{"compound": "monoclinic Y₄PtTe₂Se", "space_group": "P2/m", "method": "r2SCAN+rVV10", "average partial charge on yttrium by Bader partitioning [e]": 1.74, "average partial charge on platinum by Bader partitioning [e]": -2.53, "average partial charge on tellurium by Bader partitioning [e]": -1.43, "average partial charge on selenium by Bader partitioning [e]": -1.57}
{"compound": "MgAu2In", "space_group": "Pmmn", "method": "r2SCAN meta-GGA", "average partial charge on magnesium by Bader partitioning [e]": 1.64, "average partial charge on gold by Bader partitioning [e]": -1.08, "average partial charge on indium by Bader partitioning [e]": 0.53}
{"compound": "monoclinic K₂TlPbCl₆", "space_group": "P2₁/c", "method": "r2SCAN+rVV10", "average partial charge on potassium by Bader partitioning [e]": 0.87, "average partial charge on thallium by Bader partitioning [e]": 1.01, "average partial charge on lead by Bader partitioning [e]": 1.33, "average partial charge on chlorine by Bader partitioning [e]": -0.68}
{"compound": "orthorhombic Cu₂NpIrO₈", "space_group": "Cmmm", "method": "r2SCAN+U", "average partial charge on copper by Bader partitioning [e]": 1.32, "average partial charge on neptunium by Bader partitioning [e]": 2.81, "average partial charge on iridium by Bader partitioning [e]": 2.23, "average partial charge on oxygen by Bader partitioning [e]": -0.96}
{"compound": "monoclinic C₈H₁₈N₈O₄S₂", "space_group": "P2₁/c", "method": "r2SCAN+rVV10", "average partial charge on carbon by Bader partitioning [e]": 1.09, "average partial charge on hydrogen by Bader partitioning [e]": 0.40, "average partial charge on oxygen by Bader partitioning [e]": -1.29, "average partial charge on nitrogen by Bader partitioning [e]": -1.34, "average partial charge on sulfur by Bader partitioning [e]": -0.04}
{"compound": "cubic YbPd", "space_group": "Pm-3m", "method": "r2SCAN meta-GGA", "average partial charge on ytterbium by Bader partitioning [e]": 1.36, "average partial charge on palladium by Bader partitioning [e]": -1.36}
{"compound": "rhombohedral Na₆TiCl₈", "space_group": "R-3m", "method": "r2SCAN+U", "average partial charge on sodium by Bader partitioning [e]": 0.88, "average partial charge on titanium by Bader partitioning [e]": 1.53, "average partial charge on chlorine by Bader partitioning [e]": -0.85}
{"compound": "trigonal CsBiVI₆", "space_group": "P312", "method": "r2SCAN+U+rVV10", "average partial charge on cesium by Bader partitioning [e]": 0.84, "average partial charge on bismuth by Bader partitioning [e]": 1.21, "average partial charge on vanadium by Bader partitioning [e]": 1.24, "average partial charge on iodine by Bader partitioning [e]": -0.55}
{"compound": "tetragonal Na₂SrP₄O₁₂", "space_group": "P4/nbm", "method": "r2SCAN meta-GGA", "average partial charge on sodium by Bader partitioning [e]": 0.90, "average partial charge on strontium by Bader partitioning [e]": 1.72, "average partial charge on phosphorus by Bader partitioning [e]": 3.86, "average partial charge on oxygen by Bader partitioning [e]": -1.58}
{"compound": "orthorhombic Mg₅Au₆", "space_group": "Immm", "method": "r2SCAN meta-GGA", "average partial charge on magnesium by Bader partitioning [e]": 1.62, "average partial charge on gold by Bader partitioning [e]": -1.35}
{"compound": "orthorhombic CaY₃Pt₂", "space_group": "Pmc2₁", "method": "r2SCAN meta-GGA", "average partial charge on calcium by Bader partitioning [e]": 1.29, "average partial charge on yttrium by Bader partitioning [e]": 1.48, "average partial charge on platinum by Bader partitioning [e]": -2.87}
{"compound": "hexagonal Ni₆BP₂", "space_group": "P-62m", "method": "r2SCAN meta-GGA", "average partial charge on nickel by Bader partitioning [e]": 0.18, "average partial charge on boron by Bader partitioning [e]": -0.30, "average partial charge on phosphorus by Bader partitioning [e]": -0.39}
{"compound": "Sr3CaNi", "space_group": "P21/m", "method": "r2SCAN meta-GGA", "average partial charge on strontium by Bader partitioning [e]": 0.74, "average partial charge on calcium by Bader partitioning [e]": -0.80, "average partial charge on nickel by Bader partitioning [e]": -1.42}
{"compound": "cubic Sc₄Ir₇Ge₆", "space_group": "Im-3m", "method": "r2SCAN meta-GGA", "average partial charge on scandium by Bader partitioning [e]": 1.70, "average partial charge on iridium by Bader partitioning [e]": -1.02, "average partial charge on germanium by Bader partitioning [e]": 0.06}
{"compound": "orthorhombic Au₄Sn₅Bi", "space_group": "Immm", "method": "r2SCAN meta-GGA", "average partial charge on gold by Bader partitioning [e]": -0.88, "average partial charge on tin by Bader partitioning [e]": 0.62, "average partial charge on bismuth by Bader partitioning [e]": 0.40}
{"compound": "orthorhombic Rb₂ZrSe₃", "space_group": "Cmcm", "method": "r2SCAN+rVV10", "average partial charge on rubidium by Bader partitioning [e]": 0.82, "average partial charge on zirconium by Bader partitioning [e]": 1.97, "average partial charge on selenium by Bader partitioning [e]": -1.20}
{"compound": "hexagonal LiRhCu₆", "space_group": "P-6m2", "method": "r2SCAN meta-GGA", "average partial charge on lithium by Bader partitioning [e]": 0.85, "average partial charge on rhodium by Bader partitioning [e]": -0.48, "average partial charge on copper by Bader partitioning [e]": -0.06}
{"compound": "tetragonal TiCo₄Zn₃", "space_group": "I4/mmm", "method": "r2SCAN meta-GGA", "average partial charge on titanium by Bader partitioning [e]": 1.35, "average partial charge on cobalt by Bader partitioning [e]": -0.37, "average partial charge on zinc by Bader partitioning [e]": 0.04}
{"compound": "monoclinic Na₃SbO₄", "space_group": "P2/c", "method": "r2SCAN meta-GGA", "average partial charge on sodium by Bader partitioning [e]": 0.87, "average partial charge on antimony by Bader partitioning [e]": 2.94, "average partial charge on oxygen by Bader partitioning [e]": -1.38}
{"compound": "monoclinic La₂Co₂Si", "space_group": "C2/c", "method": "r2SCAN meta-GGA", "average partial charge on lanthanum by Bader partitioning [e]": 1.14, "average partial charge on cobalt by Bader partitioning [e]": -0.86, "average partial charge on silicon by Bader partitioning [e]": -0.56}
{"compound": "orthorhombic Sc₂Ni", "space_group": "Pnma", "method": "r2SCAN meta-GGA", "average partial charge on scandium by Bader partitioning [e]": 1.31, "average partial charge on nickel by Bader partitioning [e]": -2.62}
{"compound": "orthorhombic Y₃Pt₄In₄", "space_group": "Immm", "method": "r2SCAN meta-GGA", "average partial charge on yttrium by Bader partitioning [e]": 1.78, "average partial charge on platinum by Bader partitioning [e]": -1.68, "average partial charge on indium by Bader partitioning [e]": 0.35}
{"compound": "K3P7", "space_group": "P41", "method": "r2SCAN+rVV10", "average partial charge on potassium by Bader partitioning [e]": 0.81, "average partial charge on phosphorus by Bader partitioning [e]": -0.35}
{"compound": "SrCuSn", "space_group": "P-6m2", "method": "r2SCAN meta-GGA", "average partial charge on strontium by Bader partitioning [e]": 1.39, "average partial charge on copper by Bader partitioning [e]": -0.52, "average partial charge on tin by Bader partitioning [e]": -0.87}
{"compound": "cubic PtAg₃", "space_group": "Pm-3m", "method": "r2SCAN meta-GGA", "average partial charge on platinum by Bader partitioning [e]": -0.47, "average partial charge on silver by Bader partitioning [e]": 0.16}
{"compound": "CaLaPd5As2", "space_group": "P4/mmm", "method": "r2SCAN meta-GGA", "average partial charge on calcium by Bader partitioning [e]": 1.36, "average partial charge on lanthanum by Bader partitioning [e]": 1.67, "average partial charge on palladium by Bader partitioning [e]": -0.46, "average partial charge on arsenic by Bader partitioning [e]": -0.35}
{"compound": "AgTe2Cl", "space_group": "P21/c", "method": "r2SCAN+rVV10", "average partial charge on silver by Bader partitioning [e]": 0.35, "average partial charge on tellurium by Bader partitioning [e]": 0.14, "average partial charge on chlorine by Bader partitioning [e]": -0.64}
{"compound": "VCr3", "space_group": "Fm-3m", "method": "r2SCAN meta-GGA", "average partial charge on vanadium by Bader partitioning [e]": 0.48, "average partial charge on chromium by Bader partitioning [e]": -0.16}
{"compound": "La2MgAg3Ga4", "space_group": "P-4m2", "method": "r2SCAN meta-GGA", "average partial charge on lanthanum by Bader partitioning [e]": 1.53, "average partial charge on magnesium by Bader partitioning [e]": 1.46, "average partial charge on silver by Bader partitioning [e]": -0.84, "average partial charge on gallium by Bader partitioning [e]": -0.50}
{"compound": "C11H12ClNO3", "space_group": "P-1", "method": "r2SCAN+rVV10", "average partial charge on carbon by Bader partitioning [e]": 0.12, "average partial charge on hydrogen by Bader partitioning [e]": 0.06, "average partial charge on oxygen by Bader partitioning [e]": -0.71, "average partial charge on nitrogen by Bader partitioning [e]": 0.35, "average partial charge on chlorine by Bader partitioning [e]": -0.33}
{"compound": "cubic Li₅InCl₈", "space_group": "F-43m", "method": "r2SCAN meta-GGA", "average partial charge on lithium by Bader partitioning [e]": 0.91, "average partial charge on indium by Bader partitioning [e]": 1.72, "average partial charge on chlorine by Bader partitioning [e]": -0.78}
{"compound": "tetragonal SrMgCuSn₂", "space_group": "I-4m2", "method": "r2SCAN meta-GGA", "average partial charge on strontium by Bader partitioning [e]": 1.39, "average partial charge on magnesium by Bader partitioning [e]": 1.51, "average partial charge on copper by Bader partitioning [e]": -0.34, "average partial charge on tin by Bader partitioning [e]": -1.28}